According to hybrid DFT (HSE06), a substitutional S impurity at the O site (SO) (site 2 of 6) in Ca4LaB3O10 (#8) (1 out of 20) has a unit cell dimension a of 8.436 Å, a b-axis length of 15.83 Å, a c of 3.686 Å, a mean separation between the doped site and its nearest neighbour (NN) of 1.839 Å and a change in cell volume per atom of 3.666 %.
According to DFT (r2SCAN), La3InO (#166) has a unit cell dimension a of 7.191 Å and a c of 8.809 Å.
At the DFT (PBEsol) level, SrMoF6 (C2) shows a unit cell dimension a of 5.423 Å, a b-axis length of 9.393 Å, a c of 5.302 Å, a D_calc of 3.659 g/cm³, a mean nearest-neighbor separation of 2.016 Å and an average nearest-neighbor distance around Mo (CN = 6) of 1.958 Å.
According to hybrid DFT (HSE06), Hg2Zn3Te5 (R3m) has a unit cell dimension a of 4.464 Å, a c of 54.75 Å, a D_calc of 6.514 g/cm³, a mean nearest-neighbor separation of 2.696 Å and a separation of the closest pair of atoms of 2.654 Å.
According to DFT (r2SCAN), MgZn6Se7 (R3m) has a unit cell dimension a of 4.031 Å and a c of 69.29 Å.
According to r2SCAN+D3(BJ), NbMo3S8 (#8) has a unit cell dimension a of 12.17 Å, a b-axis length of 3.224 Å, a c of 11.16 Å, a D_calc of 4.888 g/cm³, a mean nearest-neighbor separation of 2.404 Å and a conventional-cell β of 98.81 °.
At the DFT (r2SCAN) level, La substituting for W in δ-WN (P-6m2) (1 in 18) shows a unit cell dimension a of 2.891 Å, a c of 3.041 Å, an average distance from the impurity site to the 6 nearest atoms of 2.469 Å and a change in cell volume per atom of 8.025 %.
According to DFT (PBEsol), a slab cut parallel to the (001) plane of Hf2Ta3 (~9 Å thick ({433} of the parent cubic lattice)) has a unit cell dimension a of 4.737 Å, a b-axis length of 13.81 Å, a mean nearest-neighbor separation of 2.737 Å and a thickness d from the bottommost to the topmost atom of 7.916 Å.
At the DFT (r2SCAN) level, a substitutional Hf impurity at the Sc site (HfSc) in wolframite-type ScTaO4 (#13) (1 out of 4) shows a unit cell dimension a of 4.803 Å, a b-axis length of 5.711 Å and a c of 5.140 Å.
According to DFT (r2SCAN), Al substituting for In in WIr2In (P4/mmm) (1 in 8) has a unit cell dimension a of 2.862 Å, a c of 7.642 Å, an average distance from the impurity site to the 12 nearest atoms of 2.825 Å and a change in cell volume per atom of -1.156 %.
At the DFT (r2SCAN) level, a substitutional Cd impurity at the Tl site (CdTl) (site 2 of 2) in LaScTl2Se4 (#10) (1 out of 8) shows a unit cell dimension a of 7.257 Å, a b-axis length of 4.178 Å, a c of 7.982 Å, an average distance from the impurity site to the 6 nearest atoms of 3.139 Å and a change in cell volume per atom of -1.469 %.
At the DFT (r2SCAN) level, Na substituting for Ti (7-fold site) in Ti3B4 (C2/m) (1 in 15) shows a unit cell dimension a of 4.466 Å, a b-axis length of 13.80 Å, a c of 3.042 Å, an average distance from the impurity site to the 7 nearest atoms of 2.456 Å and a change in cell volume per atom of 1.286 %.
According to DFT (r2SCAN), Au3Ag2In (#59) has a unit cell dimension a of 4.852 Å, a b-axis length of 8.671 Å and a c of 5.144 Å.
According to DFT (r2SCAN), a substitutional Mn impurity at the Pt site (MnPt) in Pt2In3 (#164) (1 out of 12) has a unit cell dimension a of 4.582 Å, a c of 5.560 Å, an average distance from the impurity site to the 11 nearest atoms of 2.890 Å and a change in cell volume per atom of 0.475 %.
According to DFT (r2SCAN), a substitutional Cd impurity at the vanadium site (Cd_V) in CaV2O4 (#63) (1 out of 12) has a unit cell dimension a of 3.050 Å, a b-axis length of 9.810 Å, a c of 10.03 Å, an average distance from the impurity site to the 6 nearest atoms of 2.253 Å and a change in cell volume per atom of 1.657 %.
At the DFT (r2SCAN) level, Sr6PdNi (#163) shows a unit cell dimension a of 7.389 Å and a c of 14.31 Å.
According to DFT (r2SCAN), CsPbCl2Br (#65) has a unit cell dimension a of 11.07 Å, a b-axis length of 11.07 Å and a c of 6.023 Å.
At the DFT (PBEsol) level, Co2PtNi6 (C2/m) shows a unit cell dimension a of 7.909 Å, a b-axis length of 3.512 Å, a c of 7.506 Å, a D_calc of 11.18 g/cm³, a mean nearest-neighbor separation of 2.437 Å and a conventional-cell β of 108.6 °.
According to DFT (r2SCAN), H substituting for O (site 3 of 3) in NaFeSe2O8 (C2/m) (1 in 24) has a unit cell dimension a of 8.146 Å, a b-axis length of 5.592 Å, a c of 7.209 Å, a mean separation between the doped site and its nearest neighbour (NN) of 1.498 Å and a change in cell volume per atom of 2.442 %.
According to DFT (r2SCAN), Si substituting for Ge (4-fold site) in La2Rh4ZnGe3 (C222) (1 in 9) has a unit cell dimension a of 6.000 Å, a b-axis length of 6.001 Å, a c of 10.24 Å, an average distance from the impurity site to the 4 nearest atoms of 2.412 Å and a change in cell volume per atom of -0.430 %.
According to DFT (r2SCAN), ScCoFeSi2 (#119) has a unit cell dimension a of 3.812 Å and a c of 9.328 Å.
At the DFT (r2SCAN) level, Ti6NbBi (#38) shows a unit cell dimension a of 4.537 Å, a b-axis length of 6.730 Å and a c of 9.473 Å.
At the DFT (r2SCAN) level, Mg2CdZn4O7 (#8) shows a unit cell dimension a of 14.17 Å, a b-axis length of 3.267 Å and a c of 8.028 Å.
According to DFT (PBEsol), Cu substituting for Pt in Co2Pt (P-3m1) (25% Cu) has a unit cell dimension a of 2.578 Å, a c of 6.207 Å, an average distance from the impurity site to the 12 nearest atoms of 2.598 Å and a change in cell volume per atom of -2.892 %.
According to DFT (r2SCAN), a substitutional Sb impurity at the Al site (SbAl) in Mn2CoAl (#216) (1 out of 8) has a unit cell dimension a of 5.954 Å, an average distance from the impurity site to the 8 nearest atoms of 2.636 Å and a change in cell volume per atom of 2.319 %.
At the DFT (r2SCAN) level, a substitutional vanadium impurity at the Sc site in rock-salt ScN (#225) (1 out of 16) shows a unit cell dimension a of 4.485 Å, an average distance from the impurity site to the 6 nearest atoms of 2.185 Å and a change in cell volume per atom of -1.640 %.
At the DFT (r2SCAN) level, a substitutional Sn impurity at the Sb site (SnSb) (next to 1 Al and 3 In) in ordered In0.5Al0.5P0.5Sb0.5 (#156) (1 out of 18) shows a unit cell dimension a of 4.234 Å, a c of 14.10 Å, an average distance from the impurity site to the 4 nearest atoms of 2.683 Å and a change in cell volume per atom of -0.206 %.
According to DFT (r2SCAN), ScHf3Ir12 (#123) has a unit cell dimension a of 3.938 Å and a c of 15.73 Å.
According to DFT (r2SCAN), a substitutional W impurity at the Ta site (WTa) (next to 6 N) in Ta2Nb4CN5 (#25) (1 out of 8) has a unit cell dimension a of 2.871 Å, a b-axis length of 2.963 Å, a c of 15.37 Å, an average distance from the impurity site to the 6 nearest atoms of 2.196 Å and a change in cell volume per atom of -0.278 %.
According to r2SCAN+rVV10, 1T-NbSe2 has a unit cell dimension a of 3.489 Å and a c of 6.269 Å. As measured, it has a = 3.53, c = 6.29 Å (CdI2 type, listed with 1050 C).
According to rVV10, a substitutional I impurity at the Se site (I_Se) in 1T-VSe2 (1 out of 18) has a unit cell dimension a of 3.431 Å, a c of 6.264 Å, an average distance from the impurity site to the 3 nearest atoms of 2.821 Å and a change in cell volume per atom of 2.299 %.
According to hybrid DFT (HSE06), Ca2GeS4 (#70) has a unit cell dimension a of 7.583 Å, a b-axis length of 12.25 Å, a c of 15.12 Å, a D_calc of 2.657 g/cm³, a mean nearest-neighbor separation of 2.386 Å and a separation of the closest pair of atoms of 2.214 Å. When Ca2GeS4 (orthorhombic, Pnma) is measured, the density is 2.66 g/cm³ (calculated from X-ray cell).